Within DFT-LDA, Ca3SeO6 in R-3 is found to have a theoretical lowest direct band-gap energy E_dir of 3.247 eV.
Nb2Pt3 in I4/mmm was studied in PET-OMAD-S (machine-learned potential), where its ΔH_f equals -0.61 eV atom⁻¹.
Within r2SCAN+D3(BJ), 18R-SnSe2 in R-3m is found to have a mass density of 5.832 g cm⁻³, a ⟨d_NN⟩ of 2.713 Å, a lattice parameter along the a axis of 3.826 Å, a lattice parameter c of 55.92 Å and a Se-site bond length averaged over the 3 nearest neighbours of 2.713 Å. In experiments on SnSe2 (trigonal, P-3m1), the density is 6.01 g/cm³.
S1 Sc1 Y1 in P4/nmm was studied in r2SCAN meta-GGA, where its mass density equals 4.574 g cm⁻³, its ⟨d_NN⟩ equals 2.823 Å, its lattice parameter along the a axis equals 3.930 Å, its lattice parameter c equals 7.803 Å and its S-site bond length averaged over the 9 nearest neighbours equals 2.863 Å.